Calculated properties

Compound, Theory, Result
CCHCHCHCHO on Rh(211), rev-vdW-DF2, shortest adsorbate-to-substrate C–Rh bond distance 2.12 Å; shortest adsorbate-to-substrate O–Rh bond distance 2.18 Å; maximum C-C bond length within the adsorbate 1.47 Å; d_C–O of the adsorbed species 1.35 Å
Rh(CH2CHCH2)3 adsorbed on the Al/Rh-terminated RhAl(110) surface, rev-vdW-DF2, shortest adsorbate-to-substrate C–Rh bond distance 2.31 Å; maximum Rh-C bond length within the adsorbate 2.52 Å; maximum C-C bond length within the adsorbate 1.46 Å